{"formula": "a-InGaZnO (In:Ga:Zn = 1:1:2)", "case": "interstitial H (charge -1)", "xc": "r2SCAN", "remark": "not checked against measurements; a learned potential made the glass; without the cell's charged background, about 0.2 eV higher per unit of positive charge; with the core hole its sign may differ; some sites include a lasting rearrangement of the glass; most sites probably have a lower form", "initial-state O 1s binding-energy shift (averaged over the O within 4 Å of the defect, relative to the same atoms without it, mean over 33 sites) [eV]": -0.12, "initial-state O 1s binding-energy shift (averaged over the O within 4 Å of the defect, relative to the same atoms without it, lowest of 33 sites) [eV]": -0.42, "initial-state O 1s binding-energy shift (averaged over the O within 4 Å of the defect, relative to the same atoms without it, highest of 33 sites) [eV]": 0.10}